Relaxed structures from a DFT study of interstitial O near the interface of amorphous HfO2 on amorphous InGa3Zn2O8

They can include metastable forms and reference structures, such as a clean host or a free molecule. Learned potentials proposed many of the starting structures, and made any amorphous part.

A periodic cell (Ga30Hf40In10O161Zn20), relaxed in r2SCAN:
261
Lattice="11 0 0 0 11 0 0 0 25.96" pbc="T T T"
O 6.319 8.354 -0.002
Ga 0.917 4.828 0.178
O 0.705 1.315 0.387
Ga 1.855 9.333 0.561
O 4.558 5.707 0.709
O 4.316 10.977 0.679
O 0.561 8.043 0.841
O 10.308 5.804 0.938
O 3.494 8.428 0.9
Zn 4.822 1.872 1.012
In 9.816 2.422 1.123
O 7.718 9.945 1.321
Zn 7.333 0.84 1.729
O 1.868 5.49 1.671
O 7.224 5.835 1.678
Zn 7.106 7.942 1.782
In 9.822 9.787 1.829
O 1.094 10.346 1.951
Ga 1.457 1.269 2.144
O 6.265 2.613 2.148
Zn 5.751 4.562 2.065
Ga 4.541 9.756 2.101
O 3.205 2.015 2.196
Ga 0.548 6.755 2.274
O 9.05 7.757 2.334
O 0.635 3.013 2.395
In 3.505 6.754 2.441
O 9.379 0.835 2.479
Ga 8.923 5.596 2.531
O 8.94 3.708 2.566
Zn 2.672 3.827 2.712
O 5.264 8.06 2.857
O 5.8 0.049 2.984
O 1.753 7.835 3.159
O 4.275 4.913 3.373
O 3.386 10.138 3.496
Zn 7.59 2.852 3.64
O 10.616 5.787 3.556
Zn 4.083 0.986 3.732
Ga 1.54 9.643 3.74
Ga 0.19 4.058 3.889
O 10.323 9.621 3.98
O 1.198 0.74 4.074
O 8.188 6.038 4.283
In 10.101 0.776 4.511
In 9.067 7.943 4.492
Ga 6.763 10.643 4.479
O 1.925 4.282 4.558
Ga 5.444 7.885 4.723
O 7.108 8.878 4.701
O 8.024 0.983 4.93
O 3.492 6.917 4.892
O 10.265 2.956 5.032
O 6.614 3.556 5.097
Ga 3.486 5.069 5.162
O 3.683 1.979 5.266
Ga 7.217 5.192 5.546
O 1.624 9.313 5.599
O 5.899 6.436 5.722
O 5.857 0.246 5.966
In 1.902 1.261 6.027
Ga 2.769 8.032 6.149
Zn 5.057 2.918 6.161
O 4.58 8.704 6.363
O 9.729 7.908 6.461
O 10.809 0.323 6.552
Zn 0.024 9.311 6.7
Ga 7.428 1.133 6.763
Ga 10.433 3.41 6.804
O 4.072 4.541 6.844
Ga 4.736 10.399 7.127
O 1.044 2.663 7.318
O 7.913 5.213 7.279
O 10.51 5.16 7.29
O 3.021 0.028 7.404
Zn 5.647 7.225 7.423
O 9.058 2.327 7.542
O 6.275 2.338 7.572
Ga 9.081 6.645 7.633
O 2.012 7.466 7.726
O 8.28 10.756 7.75
Ga 9.89 0.631 8.181
O 7.375 7.672 8.241
Zn 0.893 5.915 8.273
O 5.754 10.46 8.639
In 7.665 3.622 8.662
O 0.374 9.835 8.67
Ga 4.179 4.689 8.777
O 4.507 6.672 8.884
Ga 7.403 9.45 8.862
Ga 2.178 10.364 8.914
Zn 1.737 2.683 9.039
Zn 5.392 1.585 9.2
O 3.729 2.913 9.194
O 10.164 6.924 9.214
Ga 2.816 7.424 9.476
O 5.982 4.647 9.594
O 2.326 5.504 9.597
O 3.439 9.209 9.608
O 1.917 0.81 9.975
O 9.857 1.008 9.997
Ga 10.683 8.713 10.026
O 7.136 2.066 10.051
O 8.898 9.334 10.123
In 6.26 6.667 10.216
O 8.821 4.193 10.435
O 6.351 8.851 10.497
O 1.307 7.878 10.627
O 1.042 3.194 10.747
Ga 9.498 5.906 10.683
Ga 4.818 9.947 10.727
O 4.763 0.774 10.819
Ga 8.275 0.969 10.996
Zn 0.437 0.463 11.104
O 8.088 6.886 11.206
In 3.219 2.038 11.297
Ga 1.748 4.858 11.37
Zn 7.118 3.494 11.497
O 10.94 5.428 11.685
Ga 7.892 8.82 11.683
O 3.411 4.076 11.761
O 4.963 6.769 11.864
O 0.014 9.615 11.869
In 10.165 3.213 12.037
O 7.613 10.691 12.139
O 8.219 2.132 12.492
Ga 4.606 5.156 12.547
Ga 1.074 8.09 12.539
O 4.466 9.512 12.469
O 10.789 1.286 12.701
O 6.124 4.185 12.893
O 2.049 6.389 12.863
O 2.576 0.997 12.973
Zn 5.597 8.133 13.201
O 1.05 3.714 13.352
O 7.507 8.287 13.396
Zn 10.244 10.472 13.431
O 10.52 7.458 13.489
O 9.454 4.43 13.688
Zn 3.326 10.319 13.705
Hf 0.197 5.552 13.886
Hf 7.193 0.777 13.988
O 2.021 8.701 14.115
Hf 1.239 1.898 14.172
O 5.434 1.926 14.375
O 4.277 5.293 14.415
Zn 8.843 7.474 14.509
O 8.761 10.644 14.662
Hf 3.13 7.008 14.751
Hf 5.666 3.912 14.921
O 4.896 7.997 15.003
O 0.453 0.006 15.051
O 10.551 2.412 15.312
O 6.014 10.625 15.282
O 8.002 2.096 15.354
O 1.666 5.708 15.362
O 2.541 2.344 15.642
O 3.194 10.645 15.632
Hf 9.132 3.931 15.671
O 7.189 4.923 15.673
O 10.118 5.793 15.687
Hf 9.64 0.837 16.057
Hf 4.57 1.082 16.084
O 7.929 7.702 16.234
Hf 1.436 9.594 16.256
Hf 6.167 8.871 16.435
O 4.895 3.238 16.631
O 2.663 7.748 16.641
O 10.987 8.026 16.685
O 0.206 3.966 17.098
Hf 0.704 6.133 17.083
O 10.37 10.373 17.304
Hf 2.025 3.053 17.414
O 5.52 7.177 17.519
O 5.939 1.06 17.578
O 8.687 4.349 17.62
Hf 7.132 5.811 17.609
Hf 9.249 8.521 17.715
O 7.652 9.794 17.76
O 9.413 1.691 17.914
O 3.489 1.729 18.032
O 5.031 9.614 18.021
O 2.128 10.057 18.018
O 2.316 4.958 18.083
Hf 3.71 8.043 18.445
O 0.949 1.763 18.587
Hf 5.359 2.759 18.676
O 6.1 4.615 18.707
Hf 10.158 3.472 18.809
O 8.403 6.947 18.776
O 10.77 5.739 18.945
O 1.681 7.532 19.092
Hf 10.223 0.218 19.203
Hf 6.486 10.875 19.211
Hf 2.795 0.398 19.434
O 10.266 8.98 19.427
O 7 1.975 19.681
O 3.918 6.465 19.731
Hf 1.753 5.638 19.969
O 4.753 0.87 20.055
O 3.331 9.41 20.148
O 8.412 10.827 20.155
O 0.777 3.836 20.286
O 8.934 4.272 20.255
O 4.405 3.452 20.381
O 0.906 10.897 20.365
O 9.897 1.926 20.487
Hf 9.39 6.235 20.517
Hf 1 8.813 20.584
O 6.225 9.645 20.918
O 7.013 5.788 21.002
O 2.531 1.683 21.12
Hf 7.948 2.78 21.211
Hf 4.745 5.327 21.196
O 0.352 6.798 21.29
Hf 0.663 2.166 21.486
O 8.401 7.764 21.45
O 6.728 4.534 21.716
O 2.677 5.543 21.762
Hf 8.217 9.673 21.831
Hf 4.454 9.032 21.907
Hf 4.372 2 21.964
O 10.401 9.52 21.985
O 5.254 7.139 22.195
O 2.339 8.4 22.179
O 6.403 2.046 22.474
O 9.091 5.563 22.53
O 4.325 10.958 22.543
O 4.367 3.956 22.883
Hf 7.264 6.777 22.934
O 8.867 2.587 23.035
O 0.575 3.397 23.08
Hf 1.661 6.742 23.097
O 0.551 0.893 23.228
O 7.143 8.753 23.438
O 8.755 10.72 23.55
Hf 9.761 4.235 23.832
Hf 10.773 10.138 23.809
O 3.266 1.718 24.036
O 0.399 8.18 24.011
O 4.289 8.93 24.054
Hf 7.199 2.169 24.439
O 5.866 5.908 24.442
O 3.142 6.32 24.401
O 0.324 5.745 24.491
Hf 3.988 10.864 24.582
O 6.144 0.29 24.73
Hf 1.36 2.148 24.663
O 8.455 6.766 24.736
Hf 4.215 4.438 24.79
O 8.09 3.95 24.991
O 1.958 10.292 24.965
Hf 7.547 9.907 25.164
Hf 4.675 7.419 25.331
O 5.493 2.974 25.411
Hf 10.226 7.323 25.408
O 10.746 3.456 25.529
O 2.388 3.813 25.465
O 9.665 9.406 25.556
Zn 7.302 5.507 25.77
O 8.28 1.304 25.929

A periodic cell (Ga30Hf40In10O161Zn20), relaxed in r2SCAN:
261
Lattice="11 0 0 0 11 0 0 0 25.96" pbc="T T T"
O 6.313 8.398 0.019
Ga 0.904 4.831 0.194
O 0.687 1.327 0.379
Ga 1.844 9.352 0.557
O 4.55 5.728 0.743
O 4.318 10.982 0.669
O 0.529 8.08 0.855
O 3.476 8.446 0.914
Zn 4.82 1.877 0.996
O 10.312 5.821 0.951
In 9.793 2.431 1.098
O 7.741 9.961 1.321
Zn 7.333 0.847 1.718
O 1.865 5.504 1.678
O 7.211 5.843 1.71
Zn 7.11 7.959 1.786
In 9.831 9.793 1.824
O 1.092 10.366 1.949
Ga 1.45 1.284 2.137
O 6.266 2.609 2.144
Zn 5.745 4.562 2.093
Ga 4.534 9.762 2.098
O 3.202 2.021 2.187
Ga 0.542 6.766 2.277
O 9.049 7.764 2.34
O 0.632 3.027 2.383
O 9.385 0.85 2.47
Ga 8.925 5.604 2.534
In 3.501 6.757 2.465
O 8.94 3.714 2.557
Zn 2.666 3.833 2.708
O 5.26 8.066 2.865
O 5.802 0.047 2.982
O 1.747 7.845 3.163
O 4.271 4.896 3.386
O 3.383 10.148 3.493
Zn 7.599 2.848 3.633
O 10.619 5.792 3.564
Zn 4.085 0.995 3.717
Ga 1.54 9.652 3.741
Ga 0.189 4.06 3.887
O 10.337 9.624 3.978
O 1.204 0.747 4.075
O 8.2 6.038 4.292
In 10.11 0.778 4.507
In 9.083 7.94 4.495
Ga 6.769 10.635 4.471
O 1.923 4.268 4.566
Ga 5.465 7.873 4.724
O 7.122 8.871 4.698
O 8.036 0.966 4.932
O 3.491 6.897 4.889
O 10.263 2.952 5.027
O 6.624 3.547 5.09
Ga 3.486 5.049 5.171
O 3.7 1.962 5.271
Ga 7.23 5.179 5.545
O 1.644 9.313 5.604
O 5.906 6.42 5.722
O 5.88 0.219 5.977
In 1.925 1.23 6.031
Ga 2.779 8.018 6.146
Zn 5.077 2.9 6.16
O 4.596 8.679 6.362
O 9.751 7.891 6.461
O 10.827 0.306 6.553
Zn 0.041 9.297 6.701
Ga 7.451 1.1 6.766
Ga 10.457 3.39 6.799
O 4.088 4.52 6.848
Ga 4.761 10.369 7.133
O 1.065 2.64 7.318
O 10.539 5.138 7.286
O 7.94 5.186 7.272
O 3.051 0.007 7.413
Zn 5.668 7.204 7.426
O 9.086 2.304 7.542
O 6.3 2.314 7.567
Ga 9.116 6.615 7.626
O 2.045 7.431 7.726
O 8.307 10.733 7.766
Ga 9.918 0.616 8.184
O 7.406 7.638 8.239
Zn 0.927 5.881 8.275
O 5.78 10.408 8.648
In 7.695 3.594 8.652
O 0.412 9.797 8.668
Ga 4.2 4.659 8.781
O 4.541 6.641 8.892
Ga 7.447 9.409 8.87
Ga 2.21 10.332 8.919
Zn 1.756 2.65 9.04
Zn 5.421 1.56 9.191
O 3.754 2.879 9.187
O 10.199 6.89 9.212
Ga 2.849 7.389 9.476
O 6.012 4.609 9.598
O 2.357 5.468 9.605
O 3.468 9.174 9.613
O 1.942 0.778 9.977
O 9.903 0.976 10.001
O 7.179 2.015 10.035
Ga 10.723 8.679 10.024
O 8.944 9.294 10.129
In 6.296 6.633 10.22
O 8.857 4.155 10.423
O 6.413 8.816 10.504
O 1.338 7.836 10.629
Ga 9.534 5.866 10.673
Ga 4.875 9.914 10.698
O 4.803 0.742 10.807
O 1.074 3.155 10.755
Ga 8.319 0.926 10.989
Zn 0.476 0.429 11.127
O 8.126 6.843 11.207
In 3.258 2.001 11.284
Ga 1.784 4.811 11.391
Zn 7.139 3.451 11.463
O 10.958 5.373 11.697
Ga 7.953 8.768 11.703
O 3.46 4.035 11.754
O 5 6.741 11.869
O 0.057 9.585 11.88
In 10.191 3.178 12.05
O 7.702 10.646 12.159
O 4.56 9.48 12.447
O 8.252 2.106 12.474
Ga 4.653 5.118 12.537
Ga 1.108 8.046 12.533
O 10.806 1.243 12.729
O 2.602 0.94 12.945
O 6.195 4.186 12.866
O 2.09 6.334 12.857
Zn 5.665 8.096 13.211
O 1.108 3.678 13.343
O 7.584 8.226 13.423
O 10.564 7.42 13.476
Zn 10.265 10.408 13.451
Zn 3.398 10.279 13.65
O 9.53 4.342 13.763
Hf 0.218 5.519 13.89
Hf 7.273 0.771 13.98
O 2.086 8.657 14.088
Hf 1.282 1.864 14.15
O 5.522 1.913 14.317
O 4.339 5.248 14.412
Zn 8.869 7.353 14.571
Hf 3.179 6.938 14.729
O 8.808 10.626 14.703
Hf 5.783 3.903 14.898
O 4.91 7.978 14.991
O 0.471 10.946 15.098
O 8.098 2.098 15.344
O 6.057 10.63 15.263
O 10.689 2.381 15.394
O 1.671 5.672 15.368
O 2.607 2.32 15.599
O 3.263 10.626 15.569
O 7.27 4.945 15.653
O 10.096 5.862 15.679
Hf 9.214 3.925 15.781
Hf 4.621 1.091 16.014
Hf 9.692 0.829 16.086
Hf 1.555 9.548 16.172
O 7.894 7.663 16.295
Hf 6.158 8.902 16.453
O 5 3.159 16.563
O 2.679 7.696 16.612
O 10.995 8.099 16.668
O 0.099 4.041 17.099
Hf 0.732 6.211 17.083
Hf 1.912 3.039 17.324
O 5.485 7.227 17.518
O 10.248 10.41 17.475
O 5.943 1.025 17.575
Hf 7.142 5.93 17.594
O 8.583 4.402 17.688
Hf 9.255 8.547 17.754
O 7.599 9.768 17.777
O 9.429 1.842 17.875
O 2.166 10.052 17.948
O 3.452 1.781 17.997
O 2.303 4.895 18.049
O 5.018 9.638 18.038
O 5.679 4.649 18.321
Hf 3.714 8.051 18.439
O 0.968 1.733 18.548
Hf 5.27 2.65 18.658
O 8.411 6.966 18.753
Hf 10.085 3.646 18.9
O 10.815 5.767 18.919
O 1.688 7.527 19.013
Hf 10.161 0.443 19.223
Hf 6.486 10.881 19.222
Hf 2.731 0.421 19.381
O 6.322 5.227 19.518
O 10.232 8.538 19.54
O 6.976 2.118 19.707
O 3.864 6.481 19.738
Hf 1.822 5.649 19.945
O 4.709 0.883 20.006
O 3.284 9.421 20.131
O 8.436 10.783 20.103
O 0.806 3.881 20.282
O 8.926 4.537 20.303
O 0.832 10.841 20.275
O 4.514 3.46 20.425
O 9.899 2.087 20.454
Hf 9.537 6.501 20.485
Hf 1.03 8.797 20.546
O 6.207 9.723 20.942
O 2.468 1.693 21.088
Hf 4.776 5.361 21.245
Hf 7.632 3.244 21.253
O 0.462 6.811 21.288
O 8.132 7.692 21.346
Hf 0.621 2.265 21.503
O 2.688 5.556 21.777
Hf 8.176 9.639 21.82
Hf 4.43 9.046 21.889
Hf 4.307 2.018 21.983
O 6.703 4.907 21.99
O 10.332 9.453 21.967
O 5.355 7.19 22.064
O 2.348 8.425 22.182
O 6.305 2.107 22.492
O 9.206 5.743 22.524
O 4.279 10.968 22.524
O 8.747 2.8 22.903
O 4.295 3.961 22.912
Hf 7.3 6.687 22.974
O 0.534 3.453 23.102
Hf 1.678 6.758 23.105
O 0.505 0.92 23.215
O 7.231 8.73 23.488
O 8.73 10.771 23.502
Hf 9.728 4.33 23.836
Hf 10.728 10.148 23.767
O 3.23 1.715 24.031
O 0.39 8.197 23.998
O 4.323 8.924 24.03
Hf 7.167 2.197 24.403
O 3.152 6.348 24.416
O 0.35 5.776 24.519
O 5.837 5.951 24.479
Hf 3.976 10.864 24.567
O 6.121 0.313 24.7
Hf 1.33 2.163 24.661
Hf 4.193 4.465 24.805
O 8.471 6.668 24.78
O 8.085 3.946 25.02
O 1.961 10.294 24.956
Hf 7.545 9.95 25.152
O 5.484 2.995 25.407
Hf 10.228 7.343 25.405
Hf 4.676 7.447 25.368
O 10.72 3.478 25.514
O 2.373 3.815 25.477
O 9.65 9.419 25.514
Zn 7.258 5.476 25.812
O 8.263 1.298 25.89

A periodic cell (Ga30Hf40In10O161Zn20), relaxed in r2SCAN:
261
Lattice="11 0 0 0 11 0 0 0 25.96" pbc="T T T"
O 6.324 8.388 0.016
Ga 0.864 4.827 0.229
O 0.645 1.308 0.36
Ga 1.835 9.321 0.565
O 4.306 10.972 0.67
O 4.508 5.715 0.762
O 0.608 7.976 0.802
O 3.48 8.44 0.932
Zn 4.784 1.874 0.985
O 10.268 5.806 0.973
In 9.737 2.43 1.082
O 7.693 9.969 1.355
Zn 7.281 0.861 1.732
O 1.835 5.487 1.714
O 7.193 5.855 1.707
Zn 7.098 7.96 1.797
In 9.787 9.829 1.843
O 1.036 10.339 1.93
Ga 1.407 1.28 2.117
Zn 5.73 4.567 2.114
Ga 4.518 9.759 2.106
O 3.165 2.012 2.173
O 6.226 2.607 2.151
Ga 0.512 6.76 2.293
O 9.067 7.785 2.319
O 0.593 3.022 2.37
O 9.347 0.868 2.476
Ga 8.902 5.585 2.533
In 3.469 6.76 2.483
O 8.892 3.703 2.554
Zn 2.653 3.823 2.711
O 5.246 8.065 2.872
O 5.768 0.05 2.998
O 1.702 7.85 3.18
O 4.252 4.895 3.394
O 3.343 10.153 3.475
Zn 7.571 2.834 3.646
O 10.587 5.782 3.579
Zn 4.052 0.996 3.708
Ga 1.503 9.662 3.737
Ga 0.179 4.054 3.883
O 10.309 9.645 3.99
O 1.177 0.75 4.054
O 8.16 6.06 4.271
In 10.088 0.798 4.511
In 9.078 7.943 4.486
Ga 6.753 10.643 4.476
O 1.907 4.26 4.566
Ga 5.466 7.88 4.724
O 7.12 8.88 4.692
O 8.013 0.986 4.928
O 3.47 6.901 4.882
O 10.244 2.96 5.026
O 6.595 3.563 5.086
Ga 3.467 5.052 5.173
O 3.68 1.962 5.266
Ga 7.215 5.189 5.54
O 1.634 9.341 5.601
O 5.889 6.427 5.725
O 5.87 0.23 5.981
In 1.908 1.221 6.022
Ga 2.771 8.04 6.128
Zn 5.057 2.9 6.16
O 4.589 8.694 6.349
O 9.754 7.894 6.447
O 10.817 0.318 6.546
Zn 0.03 9.308 6.699
Ga 7.439 1.112 6.769
Ga 10.452 3.399 6.798
O 4.071 4.524 6.843
Ga 4.754 10.378 7.138
O 1.056 2.639 7.309
O 10.538 5.149 7.276
O 7.941 5.194 7.259
O 3.045 0.015 7.409
Zn 5.666 7.225 7.424
O 9.078 2.316 7.538
O 6.291 2.329 7.565
Ga 9.113 6.625 7.618
O 2.044 7.455 7.712
O 8.306 10.744 7.753
Ga 9.913 0.632 8.18
O 7.41 7.653 8.22
Zn 0.926 5.904 8.252
O 5.783 10.425 8.644
In 7.688 3.608 8.65
O 0.411 9.812 8.66
Ga 4.197 4.671 8.771
O 4.542 6.66 8.885
Ga 7.446 9.422 8.859
Ga 2.21 10.341 8.917
Zn 1.767 2.652 9.023
Zn 5.418 1.582 9.197
O 3.755 2.89 9.178
O 10.203 6.903 9.198
Ga 2.855 7.409 9.456
O 6.008 4.628 9.575
O 2.365 5.48 9.57
O 3.477 9.192 9.608
O 1.944 0.789 9.97
O 9.9 0.993 9.997
O 7.178 2.033 10.036
Ga 10.725 8.688 10.013
O 8.947 9.311 10.114
In 6.3 6.642 10.209
O 8.866 4.162 10.416
O 6.414 8.822 10.487
O 1.35 7.852 10.605
O 1.088 3.167 10.741
Ga 9.545 5.873 10.663
Ga 4.884 9.929 10.7
O 4.795 0.756 10.806
Ga 8.315 0.936 10.989
Zn 0.476 0.427 11.11
O 8.135 6.852 11.183
In 3.248 2.014 11.287
Ga 1.801 4.838 11.345
Zn 7.177 3.46 11.481
O 3.463 4.054 11.726
O 10.99 5.395 11.661
Ga 7.957 8.782 11.68
O 5.024 6.749 11.871
O 0.064 9.592 11.86
In 10.222 3.171 12.024
O 7.673 10.656 12.141
O 8.273 2.103 12.479
Ga 4.657 5.126 12.524
Ga 1.137 8.067 12.512
O 4.588 9.5 12.455
O 10.831 1.239 12.716
O 2.115 6.353 12.823
O 6.166 4.145 12.859
O 2.611 0.955 12.953
Zn 5.692 8.106 13.208
O 1.117 3.676 13.347
O 10.593 7.444 13.45
O 7.607 8.239 13.396
Zn 10.293 10.415 13.449
O 9.539 4.383 13.678
Zn 3.422 10.304 13.656
Hf 0.254 5.537 13.85
Hf 7.256 0.747 13.985
O 2.114 8.674 14.067
Hf 1.283 1.867 14.163
O 5.497 1.888 14.352
O 4.335 5.254 14.394
Zn 8.918 7.409 14.547
Hf 3.204 6.968 14.711
O 8.812 10.616 14.678
Hf 5.737 3.876 14.89
O 4.946 7.974 14.988
O 0.471 10.943 15.117
O 8.073 2.075 15.341
O 10.627 2.363 15.326
O 1.711 5.705 15.327
O 6.08 10.62 15.31
O 2.598 2.303 15.622
O 7.266 4.899 15.595
O 10.142 5.855 15.623
O 3.285 10.622 15.579
Hf 9.229 3.916 15.67
Hf 9.672 0.814 16.077
Hf 4.624 1.087 16.078
O 7.939 7.704 16.246
Hf 1.579 9.556 16.192
Hf 6.176 8.872 16.467
O 4.944 3.197 16.586
O 2.71 7.711 16.62
O 0.011 8.097 16.678
O 0.225 4.029 17.013
Hf 0.761 6.207 17.038
Hf 2.025 3.071 17.361
Hf 7.16 5.808 17.521
O 5.502 7.157 17.512
O 10.198 10.392 17.488
O 5.957 1.06 17.617
O 8.741 4.42 17.568
Hf 9.241 8.514 17.758
O 7.583 9.728 17.827
O 9.427 1.825 17.874
O 2.13 10.131 17.947
O 3.487 1.776 18.044
O 2.364 4.954 18.05
O 5.014 9.601 18.051
Hf 3.767 7.981 18.463
O 0.935 1.832 18.572
O 6.149 4.565 18.566
Hf 5.357 2.767 18.69
O 8.345 6.903 18.742
Hf 10.198 3.605 18.792
O 10.857 5.767 18.873
O 1.738 7.542 19.041
Hf 10.161 0.44 19.22
Hf 6.477 10.883 19.245
Hf 2.756 0.42 19.414
O 10.224 8.476 19.54
O 7.013 2.021 19.748
O 3.914 6.431 19.817
Hf 1.815 5.658 19.941
O 4.717 0.879 20.064
O 3.306 9.41 20.133
O 8.452 10.768 20.111
O 9.016 4.455 20.177
O 0.831 10.831 20.247
O 0.826 3.888 20.277
O 4.464 3.479 20.446
Hf 9.513 6.446 20.428
O 9.853 2.079 20.5
Hf 1.012 8.79 20.552
O 6.751 4.973 20.966
O 6.221 9.718 20.988
O 2.447 1.681 21.116
Hf 7.823 3.116 21.188
O 0.424 6.801 21.288
Hf 4.641 5.299 21.424
O 8.2 7.72 21.368
Hf 0.609 2.299 21.52
O 2.603 5.533 21.814
Hf 8.204 9.663 21.838
Hf 4.427 9.03 21.89
Hf 4.315 1.977 21.976
O 10.349 9.503 21.971
O 5.372 7.165 22.094
O 2.328 8.409 22.188
O 6.564 4.789 22.44
O 9.107 5.627 22.412
O 6.321 2.089 22.454
O 4.239 10.943 22.533
O 8.762 2.771 22.978
O 4.168 3.904 22.974
Hf 7.32 6.745 22.954
O 0.5 3.479 23.116
Hf 1.624 6.76 23.126
O 0.502 0.929 23.218
O 7.294 8.72 23.537
O 8.739 10.781 23.535
Hf 10.731 10.163 23.789
Hf 9.66 4.373 23.886
O 0.307 8.182 23.983
O 4.326 8.905 24.03
O 3.191 1.678 24.077
Hf 7.143 2.18 24.381
O 3.133 6.351 24.413
O 0.318 5.776 24.544
O 5.817 5.951 24.522
Hf 3.938 10.844 24.575
O 6.087 0.303 24.675
Hf 1.298 2.184 24.661
O 8.524 6.508 24.71
Hf 4.152 4.464 24.873
O 1.928 10.234 24.95
O 8.063 3.886 25.096
Hf 7.531 9.988 25.188
O 5.456 2.987 25.405
Hf 4.672 7.446 25.375
Hf 10.198 7.351 25.436
O 10.691 3.479 25.527
O 2.342 3.814 25.525
O 9.639 9.409 25.565
Zn 7.227 5.445 25.816
O 8.213 1.239 25.886
